Mo2WO8 in #164, biaxially strained by +1.5% in the (0001) plane | HSE06 | calculated VBM–CBM gap 0.00 eV
Mn4ZrHf in #216, +1% [110] uniaxial strain, lateral dimensions fixed | PBEsol | calculated VBM–CBM gap 0.00 eV